Computed values

formula; symmetry; system; theory; remark; theoretical energy band gap [eV]
orthorhombic InZnPO; Pmc2₁, orthorhombic; -; HSE06; doubtful; 0.43
orthorhombic Li₃PSe₄; Pmn2₁, orthorhombic; -; DD-r2SCANH; -; 3.59
CdC4N2H4Cl2; C2/m; (100) surface, 17.3 Å film; HISS; -; 4.28
RhNi3Si2; Pmc21; (010) surface, 13.8 Å film; WC; -; 0.00